Calculated properties

1. CoPtCu (P4mm): SevenNet-0 (machine-learned potential) average volume per atom 12.9 Å3/atom
2. MgSc2Hf (#166): r2SCAN meta-GGA average volume per atom 23.7 Å3/atom
3. V4CrTe4 (I4/m): MACE-MPA-0 (machine-learned potential) average volume per atom 20.6 Å3/atom
4. Ge6Si5C (Cm): r2SCAN meta-GGA average volume per atom 19.7 Å3/atom
5. Nb2Ni3 (#12): GGA-PBEsol average volume per atom 13.2 Å3/atom
6. Pt3Ge4 (#12): GGA-PBEsol average volume per atom 17.5 Å3/atom
7. Rb3LaCl6 (C2/m): r2SCAN meta-GGA average volume per atom 37.3 Å3/atom
8. Ti4Nb4Rh (#139): r2SCAN meta-GGA average volume per atom 16.8 Å3/atom
9. Bi2Sb2S2Te3Se (#8): rev-vdW-DF2 average volume per atom 30.0 Å3/atom
10. CaMgGa2Al (#119): GGA-PBEsol average volume per atom 20.6 Å3/atom
11. half-Heusler TiRhSb (#216): r²SCAN+D3(BJ)-ATM average volume per atom 18.8 Å3/atom
12. Ti4CO (#109): GGA-PBEsol average volume per atom 12.3 Å3/atom